A Hf atom (bonded to 4 Cl, and to 3 O of the surface) of intact adsorbed HfCl4 on AlN(0001) with 0.75 ML OH and 0.25 ML H₂O together capping every top Al atom (at a coverage of 1.00/nm²) was studied in r²SCAN+rVV10 (remark: the slab has an unscreened polarization field; the surface is metastable, as it has a lower form; at best metastable, as a reacted form is lower; a bond of the surface opens), where its length of the shortest hafnium–chlorine bond equals 2.41 Å, its longest Hf-Cl bond distance equals 2.65 Å, its shortest Hf–O bond length to the surface equals 2.17 Å, its max. Hf-O bond length (adsorbate-substrate) equals 2.32 Å and its vertical distance above the highest heavy atom of the adsorbate-free surface equals 1.5 Å.
The reaction InCp → In* + C5H5* (InCp = (cyclopentadienyl)indium) on a-Al₂O₃ with an OH site density of 7.2 sites/nm² (supercell area of 1.11 nm²) was studied in HSE06-D3(BJ)//r²SCAN+rVV10 (remark: not checked against measurements; one patch of a glass that a learned potential made; other bonds change too; the slab has a lower form), where its reaction energy from the separated reactants to the adsorbed products equals -0.17 eV.